First-principles data

The Mg–Si complex (Mg(Al)–Si(Al)) in rhombohedral LaAlO3 (space group R-3c) (in its lowest form at each charge) was studied in DD-r2SCAN (remark: rough, as the host's stress is far from linear; not checked against measurements), where its algebraically smallest eigenvalue of Pij, the elastic dipole tensor, in the 0 charge state (positive if the crystal expands) equals 2.3 eV, its intermediate eigenvalue of the elastic dipole tensor in charge state 0 (positive for lattice expansion) equals 2.4 eV and its largest principal value of the elastic dipole tensor in charge state 0 (positive for lattice expansion) equals 3.4 eV. Within r2SCAN+rVV10, the band of the Hf-H stretch of HfH bonded to two Cl and two O (one mode per cell) at the reacting site after the step O-HfCl3* + H2 → O-HfHCl2* + HCl (earlier: HfCl4 binds at O-H and loses Cl as HCl) on hydroxylated α-cristobalite SiO2(101) (single silanols, 4.9 OH/nm²) (1.6 nm² cell) (remark: such values missed their lab check in r2SCAN+rVV10; the product may have lower forms) is found to have a harmonic frequency ω of 1680 cm⁻¹, an anharmonic frequency (Morse estimate) of 1628 cm⁻¹ and a harmonic wavenumber with deuterium substituted for hydrogen of 1194 cm⁻¹. An ordered monolayer of the thiol C2H6S (R-SH → RS* + ½ H2, R = ethyl) on bare (110) surface of RuAl (5.32 molecules per nm², 2 per cell) was studied in rev-vdW-DF2 (remark: not checked against measurements; r2SCAN+rVV10's magnetism here may be an artefact), where its per-molecule reaction energy ΔEr (from the uncoated surface and gaseous reactant, ΔEr < 0 favorable) equals -2.12 eV, its ΔE_rxn per unit area (vs uncoated surface + gas, negative if exothermic) equals -11.3 eV/nm² and its work function of the unfunctionalized surface equals 4.94 eV. GaAlAs2 (P-4m2) at a substitutional Si doping level of 1.4×10²¹/cm³ (6.25% of As positions) (ordered alloy, periodic array of neutral dopants, at the undoped r2SCAN lattice, no spin-orbit coupling) was studied in TASK on r2SCAN geometries (remark: not checked against measurements), where its doping-induced valence band edge shift (aligned at the host cores) equals 0.234 eV, its VBM spectral weight equals 91 %, its Si-projected weight of the valence-band edge equals 8.9 %, its CBM shift upon doping, with host-core alignment equals 0.131 eV, its retained spectral weight at the conduction band minimum (CBM) equals 98 % and its proportion of the CBM wavefunction residing on Si equals 1.8 %. A Ga atom (bonded to 4 O and 1 H; to 6 O without the defect; 1.90 Å from the defect) at an O vacancy with one H 2.4 Å away (charge -1; as H on metal; the missing O was bonded to 4 Ga; the metals nearest to the vacant site are Ga at 1.2 Å, Ga at 1.5 Å, Ga at 3.2 Å, Ga at 3.4 Å and Ga at 3.4 Å) in am-Ga2O3 was studied in HSE06 on r2SCAN geometries (remark: such values missed their lab check; a learned potential made the glass; metals trap two of the electrons; the sign means little, as η is near 1), where its NQCC C_Q for Ga-71 equals -19.6 MHz. amorphous Ta50N32O18 with one Ta atom replaced by Ga (mean over sites) was studied in PBEsol on r2SCAN geometries (remark: not checked against measurements; a learned potential made the glass; only 2 sites gave a value; sites were chosen for an easy hop of the host's atom), where its E_bind to an adjacent Ta vacancy (> 0 for attraction) equals -0.03 eV and its difference in vacancy-mediated diffusion activation energy from Ta self-diffusion, taken as barrier difference less vacancy binding energy equals -0.91 eV. Within binary-encounter-Bethe (BEB) theory on G0W0 levels//ωB97X-D3(BJ), gaseous SbI2 (name: antimony diiodide) (remark: not checked against measurements) is found to have an electron-impact ionization rate constant (Maxwellian EEDF, Te = 2 eV) of 1.2e-15 m³/s, an electron-impact ionization rate constant (Maxwellian EEDF, Te = 3 eV) of 7.8e-15 m³/s, an electron-impact ionization rate constant (Maxwellian EEDF, Te = 5 eV) of 4e-14 m³/s and an electron-impact ionization rate constant (Maxwellian EEDF, Te = 10 eV) of 1.6e-13 m³/s. Within r2SCAN on HSE06 geometries, the S–Sr complex (S(O)–Sr(Hf)) in baddeleyite-type HfO2 (charge -1, spin 1/2, on the O site with 3 Hf at a mean 2.08 Å, about C1 symmetry) (remark: this charge is never the stable one) is found to have a total spin population on the Hf atoms of 0.00 electrons, a total spin population on the O atoms of 0.42 electrons, a total spin population on the S atoms of 0.56 electrons and a total spin population on the Sr atoms of 0.02 electrons. Within HSE06 + one-dimensional multiphonon theory, the Bi–N complex (Bi(Si)–N(i)) in diamond cubic Si (space group Fd-3m) (net spin 0 μB at charge +2 and 1 μB at charge +1) (remark: such values missed their lab check badly, and real capture can be far faster) is found to have a σp (direct multiphonon, 300 K, q = +1) of 1.7e-16 cm², a σp (direct multiphonon, 150 K, q = +1) of 1e-16 cm², a σp (direct multiphonon, 450 K, q = +1) of 2e-16 cm², a direct multiphonon rate coefficient for hole capture at T = 300 K into the defect with initial charge q = +1 of 2.7e-09 cm³/s and an activation energy of the hole capture cross section near 300 K for charge state +1 of 0.01 eV. Within r2SCAN+rVV10, the etch step *AlBr + HBr(g) → *AlBr-Br + H (on 1 O), where Br is shared with Al (HBr splitting its H-Br bond; once the site has reacted with 1 HBr) on pristine α-Al2O3(1-102) (1.22 nm² cell) is found to have a ΔZPE for reactant adsorption of 0.05 eV and a change in zero-point energy from the separated reactants to the product of 0.17 eV. An O atom (bonded to 1 In, 2 Ga and 1 Zn; to 2 Ga and 1 Zn without the defect; 2.00 Å from the defect) at an O vacancy with one H 3.3 Å away (charge -1; as H on metal; the missing O was bonded to 2 Ga and 1 Zn; the metals nearest to the vacant site are In at 1.5 Å, Ga at 1.8 Å, Zn at 2.1 Å, In at 3.2 Å and Ga at 3.3 Å) in amorphous 1:2:1 indium-gallium-zinc oxide was studied in LAK on r2SCAN geometries (remark: such values missed their lab check; a learned potential made the glass; metals trap two of the electrons, and in HSE06 such forms are almost never as stable as charge +1), where its NQCC C_Q for ¹⁷O equals 3.30 MHz. Within r2SCAN+rVV10, the reaction MoO2Cl2 → MoO2Cl* + Cl* (dissociative adsorption) on 0.5 ML O/Mo(110) in the (2×1) phase with O in threefold hollows (1.12 nm² cell) (remark: not checked against measurements) is found to have a reaction energy relative to the separated reactants, product at the best site found of -2.86 eV. a regular Al-O bond near the interface of Al2O3 on As-terminated In0.5Ga0.5As(001) (1.0 Å into the amorphous Al2O3 from interface 1, the upper As-terminated (001) face of In0.5Ga0.5As against Al2O3, total charge 0, reaction: Al-O + NH3 → Al-NH2 + H-O) was studied in DFT (r2SCAN) (remark: one path at one site in one model; the bonds that change differ from those named; an end point may not be fully relaxed; the products have a lower arrangement; not checked against measurements), where its backward barrier equals 0.42 eV and its reaction energy equals 2.43 eV. Within DD-r2SCAN + one-dimensional multiphonon theory with HSE06 coupling, the Ge–Li complex (Ge(Ga)–Li(Ga)) in wurtzite GaN (space group P63mc) (net spin 1 μB at charge 0 and 0 μB at charge -1) (remark: the carrier changes its orbital on the way; from an extrapolated curve; such values missed their lab check badly, and real capture can be far faster) is found to have a σp (direct multiphonon, 300 K, q = -1) of 9.6e-15 cm². An O atom (bonded to 4 In; 4.00 Å from the defect) at interstitial H (charge -1; as a hydroxyl; nearest metals In at 2.6 Å, In at 2.7 Å, In at 2.7 Å, In at 2.9 Å and In at 3.5 Å) in am-In2O3 was studied in HSE06 on r2SCAN geometries (remark: such values missed their lab check; a learned potential made the glass; it may ionize in a larger cell; metals trap two of the electrons, and in HSE06 such forms are almost never as stable as charge +1; includes a lasting rearrangement of the glass; the sign means little, as η is near 1), where its NQCC C_Q for ¹⁷O equals -2.96 MHz. one N atom on free-standing monolayer h-BN with a 21.8° tilt boundary of pentagons and heptagons, with B-B bonds (the relaxed defect's two sides differ, and one is called the upper, at the transition state for passing through) was studied in HSE06-D3(BJ) on r2SCAN+rVV10 geometries (remark: bonds of the sheet break open; the gap may be that of the cell's other boundary; changing places with one of the sheet's atoms may be far easier), where its computed Eg at Γ (96-atom periodic sheet) equals 2.68 eV. One impact of a neutral 25 eV H atom on restructured bare β-Si3N4(0001) surface (incident along the normal, aimed at a point 0.1 Å from the highest Si atom, on a line that passes 0.10 Å from Si 0.6 Å below the top and 1.66 Å from N at the top, slab at 0 K) was studied in r2SCAN molecular dynamics (remark: not checked against measurements; the pseudopotentials make the closest collision's repulsion too low; one trajectory, not a mean), where its final translational energy E_f of scattered H equals 22.17 eV, its final-to-initial energy ratio of scattered H equals 88.7 %, its outgoing angle of the reflected hydrogen atom with respect to the surface normal equals 23 deg and its scattering angle of reflected H relative to the incident direction equals 157 deg. a-SiO2 (1 OH : 6 Si) with a single Y interstitial (charge 0, mean over cells' lowest sites) was studied in DFT (r2SCAN) (remark: not checked against measurements; the glass is a bond-switching model), where its dissolution energy relative to bulk Y equals -1.55 eV and its formation energy with μ_Y set to the energy of an isolated Y atom equals -5.67 eV. Se on As's site next to a vacancy of Ga in zinc-blende GaAs (space group F-43m) (in its lowest form at each charge) was studied in hybrid DFT (HSE06) (remark: the spin is unsure), where its algebraically smallest eigenvalue of Pij, the elastic dipole tensor, in the 0 charge state (positive if the crystal expands) equals -7.1 eV, its intermediate eigenvalue of the elastic dipole tensor in charge state 0 (positive for lattice expansion) equals -7.1 eV and its largest principal value of the elastic dipole tensor in charge state 0 (positive for lattice expansion) equals 0.7 eV. the cleavage of the Hf–O bond by aqueous F⁻ in the Hf(OH)3-OHf(OH)3 cluster model of HfO2 (3 further explicit waters, etchant at 1 mol/L, a path on which the metal first binds the new group) was studied in ωB97M-V/C-PCM//B3LYP-D4 (remark: this method missed its lab check; the metal has fewer neighbors than in many solids, so may react far more easily than its film; the metal may hold too few waters; ωB97M-V's barriers on metals are below measured ones; forms with a further bridge, which can be much lower, were left out), where its log10 of the Eyring rate constant per bond (s⁻¹) at 25 °C and 1 M etchant equals 1.4. Within DFT (r2SCAN), an O atom (bonded to 2 In, 1 Ga and 1 Zn; 2.84 Å from the defect) at an O vacancy holding one H (charge +1; as H on metal; the missing O was bonded to 2 In, 1 Ga and 1 Zn; nearest metals Ga at 2.1 Å, In at 2.2 Å, Zn at 2.3 Å, In at 2.9 Å and Ga at 3.5 Å) in amorphous 2:3:1 indium-gallium-zinc oxide (remark: not checked against measurements; a learned potential made the glass; without the cell's charged background, about 0.2 eV higher per unit of positive charge; with the core hole its sign may differ) is found to have an initial-state oxygen 1s core-electron binding energy minus its mean value in the film without defects of 0.40 eV and an initial-state chemical shift of the O 1s XPS binding energy from the same atom's defect-free value of 0.21 eV. the ligand-exchange reaction WCl6 + Al(N(CH3)2)3 → W(N(CH3)2)Cl5 + Al(N(CH3)2)2Cl in the gas phase was studied in transition-state theory with Eckart tunneling on PW6B95-D3(BJ)//ωB97X-D3(BJ) (ωB97X-V for some structures) (remark: not checked against measurements), where its log10 k at 100 °C (high-pressure limit, k in cm³ molecule⁻¹ s⁻¹) equals -14.1, its log10 k at 200 °C (high-pressure limit, k in cm³ molecule⁻¹ s⁻¹) equals -14.3, its log10 k at 300 °C (high-pressure limit, k in cm³ molecule⁻¹ s⁻¹) equals -14.4 and its log10 k at 400 °C (high-pressure limit, k in cm³ molecule⁻¹ s⁻¹) equals -14.5. ruthenium acetylacetonate Ru(acac)3 on ruthenium (0001) precovered with boron at 23.9 atoms/nm² (1.59 nm² cell, acac: acetylacetonate) was studied in rev-vdW-DF2 (remark: this method missed its lab check on clean surfaces; the search may have missed a lower arrangement of the layer), where its Ead (negative = bound) equals -1.92 eV and its ΔE_ads relative to the clean surface (positive = weaker adsorption) equals 1.23 eV. P(i) diffusion in Pt (space group Fm-3m) (at the highest saddle for diffusion in three dimensions, P next to 7 Pt) was studied in DFT (r2SCAN) (remark: run without spin, though r2SCAN would give the crystal moments), where its Bader charge on P equals 1.17 e and its P Bader volume equals 8.4 Å3.